When the vacancy–hydrogen complex (Va_{In}–Hᵢ) in InGaZnO₄ (space group P2/m, #10) (ordered cation distribution, stable (not metastable) configuration for each charge state) is calculated with HSEsol (remark: the supercell may bias an open shell's anisotropy; not checked against measurements), the lowest principal value of the elastic dipole (positive if it expands the crystal) (charge -1, Fermi level at the valence band top) is -2.3 eV, the middle principal value of the elastic dipole (positive if it expands the crystal) (charge -1, Fermi level at the valence band top) is 2.4 eV and the highest principal value of the elastic dipole (positive if it expands the crystal) (charge -1, Fermi level at the valence band top) is 2.4 eV.
When 1,2,4-triazole adsorbed on a-SiO₂ with a surface OH coverage of 4.1 per nm² (lateral cell area: 1.45 nm²) is calculated with HSE06-D3(BJ)//r2SCAN+rVV10 (remark: not checked against measurements; one patch of a glass that a learned potential made; the slab has a lower form), the molecular adsorption energy (negative if bound) is -1.24 eV.